First-principles data

According to r²SCAN+rVV10, BaYCuSe3 (Cmcm) has a total magnetic moment per atom of 0.00 Bohr magnetons per atom.
At the r²SCAN+rVV10 level, Be1 C2 N2 O2 (#115) shows a V/N of 11.4 A^3/atom.
At the r²SCAN+rVV10 level, Ag1 In1 Se4 Sn1 (#74) shows a volumetric mass density of 6.06 g/cm³, an energy relative to competing phases of -1 meV atom⁻¹ and a crystal binding energy relative to isolated atoms of 3.35 eV per atom.
At the r²SCAN+U+rVV10 level, Cr1 Cs1 F5 Sr1 (#139) shows a ΔHf of -3.26 eV per atom.
At the r2SCAN meta-GGA level, Co3 Mn5 N1 (#123) shows a total magnetic moment per atom of 1.47 Bohr magnetons per atom.
According to HSE06 hybrid DFT, Cu1 Li1 Mn1 Se2 (#82) has a calculated Eg of 2.35 eV.
According to r²SCAN+U, F12 Li5 Mn3 (#2) (element: Li) has an energy above hull after full Li removal of 18 meV atom⁻¹.
According to r2SCAN meta-GGA, Ga3 La2 Sc1 (#194) has a V/N of 23.5 A^3/atom.